Calculated properties

1. Zr6FeSb2 (P-62m), neutral Sb vacancy, Sb-rich: r2SCAN unrelaxed defect formation energy 4.58 eV, change in total magnetic moment 0.4 μB
2. rhombohedral SbI3 (R-3), (10-11) surface, ending in I over I and Sb, from the bulk band edges: HSE06 electron affinity 3.76 eV
3. monoclinic AgGaTeSe(010) surface (Cc), GaSe-terminated, with AgTe beneath, from the bulk band edges: HSE06 E<sub>vac</sub> − E<sub>VBM</sub> 5.67 eV
4. CuCdAlTe3 (Cm), Cd on Cu's site, in the growth that favours it most: r²SCAN+rVV10 with HSE06 band edges formation energy for E<sub>F</sub> in the middle of the band gap 0.66 eV
5. double perovskite La<sub>2</sub>MgPtO<sub>6</sub>, vacancy on the Mg sublattice: r²SCAN with HSE06 band edges (remark: further charges may be stable) PL FWHM (300 K, electron capture, initial charge -1) 0.53 eV
6. monoclinic Ca<sub>2</sub>B<sub>2</sub>O<sub>5</sub>(10-3) surface (P2<sub>1</sub>/c), terminated by O (out of CaBO<sub>4</sub>), with CaBO, CaBO<sub>3</sub> (out of CaBO<sub>4</sub>) and CaBO<sub>4</sub> beneath, from the bulk band edges: r2SCAN electron affinity 0.67 eV
7. cubic Na<sub>2</sub>PtH<sub>6</sub> (Fm-3m), Pt self-interstitial: r²SCAN with HSE06 band edges (2+/3+) level relative to the valence band maximum 0.67 eV, (2+/3+) level's depth below the conduction band minimum 3.94 eV, (+/2+) level relative to the valence band maximum 1.98 eV, (+/2+) level's depth below the conduction band minimum 2.63 eV, (0/+) level relative to the valence band maximum 2.64 eV, (0/+) level's depth below the conduction band minimum 1.97 eV
8. Li4GeO4 (Cmcm), F on O's site, site 8f at 0 0.2 0.51, in the growth that favours it most: r²SCAN with HSE06 band edges formation energy for E<sub>F</sub> in the middle of the band gap 1.16 eV
9. HfZrO4 (Pc), Al on Hf's site next to F on O's site, an ordered alloy: HSE06 (remark: shallow levels aren't counted) upper limit of the stable charge-state range 1 e, minimum stable defect charge q -2 e
10. Y3Co2Ge4 (C2/m), (010) surface, ending in Y3Co2Ge4 over Y3Co2Ge4: r2SCAN mean tensile surface stress (τ<sub>11</sub> + τ<sub>22</sub>)/2 1.4 N/m
11. cubic Na<sub>3</sub>AsS<sub>3</sub> (P2<sub>1</sub>3), Se atom occupying an As lattice site: r²SCAN with HSE06 band edges (remark: further charges may be stable) (−/0) level relative to the valence band maximum 1.84 eV, (−/0) level's depth below the conduction band minimum 1.59 eV
12. tetragonal Mg<sub>2</sub>SnSiAs<sub>4</sub> (I-4), vacancy on the Sn sublattice: r²SCAN+rVV10 with HSE06 band edges (remark: further charges may be stable) unpaired electron count at charge +2 0.00, unpaired electron count at charge +1 1, unpaired electron count at charge 0 0.00, unpaired electron count at charge -3 1
13. tetragonal Sr<sub>3</sub>Zr<sub>2</sub>O<sub>7</sub>(100) surface (I4/mmm), Sr<sub>3</sub>Zr<sub>2</sub>O<sub>7</sub>-terminated, with Sr<sub>3</sub>Zr<sub>2</sub>O<sub>7</sub> beneath: r2SCAN Δz of surface Zr (positive away from the slab center) -0.11 Å
14. rhombohedral Zn<sub>3</sub>GaAlSe<sub>6</sub> (R3), Ni atom occupying a Zn lattice site: r²SCAN with HSE06 band edges (0/+) level relative to the valence band maximum 0.27 eV, (0/+) level's depth below the conduction band minimum 2.31 eV, (−/0) level relative to the valence band maximum 1.83 eV, (−/0) level's depth below the conduction band minimum 0.75 eV
15. Zn3Se2S (Cc), S on Zn's site, site 4a at 0.02 0.42 0.01, in the growth that favours it most: r²SCAN with HSE06 band edges formation energy for E<sub>F</sub> in the middle of the band gap 2.61 eV
16. zircon-type HfSiO<sub>4</sub>, F–vacancy complex (F<sub>O</sub>–V<sub>Si</sub>): r2SCAN (remark: F_O–v_Si can rearrange into a lower defect; v_Si(-4) may not be converged; v_Si can rearrange into a lower defect) E<sub>b</sub> for (F<sub>O</sub>–V<sub>Si</sub>)′′′ formed from F<sub>O</sub><sup>•</sup> + V<sub>Si</sub>′′′′ (isolated defects minus complex) 3.43 eV